Simulation summary

With rev-vdW-DF2, we obtain for a nanosheet of MoTe₂ (molybdenum(IV) telluride) (two layers, turned 180°, Te over a hollow) an E_vac − E_VBM of 5.08 eV.

With PBE+D3(BJ), we obtain for a nanosheet of MoS₂ (molybdenum(IV) sulfide) (two layers, turned 180°, S over a hollow) an E_vac − E_VBM of 5.43 eV.